Calculations on interstitial hydrogen in the subsurface region of stepped Ru(10-15) (1.0 H atoms/nm², most stable site 2.15 to 4.3 Å deep) with RPBE on rescaled rev-vdW-DF2 geometries yield a hydrogen absorption energy E_abs referenced to gas-phase 1/2 H2 (negative values are exothermic) of 0.45 eV.